Calculations on Pd3AuBi6Sb2 (R-3, rhombohedral) with r2SCAN yield a V/N of 25.8 A^3/atom. Calculations on TiTaNi2Si2 (Amm2) with r²SCAN+SOC yield a mean density of states in a window of roughly ±0.4 eV centred on E_F of 0.582 states/eV per atom. With HSE06+D3, we obtain for LiO2Cl (P4_2/ncm, tetragonal) a computed band gap of 4.53 eV. With r²SCAN+rVV10, we obtain for Fe substituting for Cd in wurtzite CdSe (P63mc) (1 in 18) (remark: doubtful: the moment doesn't fit the electron count, so bands are partly filled on this k-mesh) a total magnetization of the cell of 4.115 μB and a largest single-site spin moment (m_max) of 3.482 μB. Calculations on Mn_Cu in lautite (CuAsS) (Pnma, orthorhombic) (1 of 8 replaced) with PBEsol+DMFT yield a largest local d moment surviving at long times in the paramagnet of 4.138 μB and a max. d-shell μ_inst of 4.200 μB. With LDA, we obtain for Y2GaTe(001) surface (Cmcm, orthorhombic) (10.3 Å thick film) a mean density of states in a window of roughly ±0.2 eV centred on E_F of 0.747 states/eV per atom. Calculations on Mn_Fe in Sr2FeNiO6 (Fm-3m, cubic) (1 of 4 replaced) with r2SCAN (remark: doubtful) yield a DOS spin polarization near E_F of -3.37 % and a total magnetization of the cell of 16.14 μB. With PBEsol, we obtain for RuPdP(110) surface (F-43m, cubic) (5.9 Å thick film) a work function φ of 4.98 eV.